DFT results

| Compound | System | Method | Remark | Out-of-plane electric field in the film (negative if it opposes the polarization) [MV/cm] |
|---|---|---|---|---|
| a shorted capacitor of wurtzite AlN (0001) between Ti-ended TiN(111) electrodes | 8 cation planes thick, rock-salt TiN strained to fit the film, abrupt single-domain model, with 1/3 N removed for each outermost cation at its top interface, polarized toward the top interface | RPBE on r2SCAN+rVV10 geometries | not checked against measurements; sensitive to spin | -1.4 |
| shorted FeCAP made of (001)-oriented Pca21 Hf$_{0.5}$Zr$_{0.5}$O$_{2}$ and (111)-oriented, titanium-terminated TiN electrodes | 8 cation planes thick, ordered alloy, rock-salt TiN strained to fit the film, abrupt single-domain model, polarization counted from cubic fluorite, with 1/2 O removed and 1/2 F added for each outermost cation at its top interface, polarized toward the top interface | RPBE on r2SCAN+rVV10 geometries | not checked against measurements | -0.6 |
| ferroelectric Pca2_1 Hf$_{0.5}$Zr$_{0.5}$O$_{2}$(001) film sandwiched between W(111) electrodes under short-circuit conditions | 8 cation layers thick, ordered alloy, bcc W strained to match the film, abrupt interfaces, single domain, polarization referenced to cubic fluorite | PBEsol on r2SCAN+rVV10 geometries | not checked against measurements; the electrode is strained by up to 6.7% | 5.0 |
| wurtzite ZnO(0001) capacitor with short-circuited Ta(110) electrodes | 8 cation planes, bcc Ta adopting the film's in-plane lattice, monodomain film | r2SCAN+rVV10 | not checked against measurements; an electrode reconstructed; an interface reacted; a band edge is near the Fermi level in r2SCAN+rVV10, so carriers may spill into the film | 3.5 |